Calculated properties

CsBaSb [P4/nmm]; DFT (r2SCAN) (remark: doubtful); hole effective mass (harmonic mean over directions) 1.231 m_e
BeCd2Te3 [Cmc21]; hybrid DFT (HSE06); theoretical energy gap 2.26 eV
Ta2Si [P-3m1]; DFT (PBEsol); volume per atom 17.2 Å³ per atom
PdNi2Ga [P4/mmm]; DFT (r2SCAN); volume per atom 12.4 Å³ per atom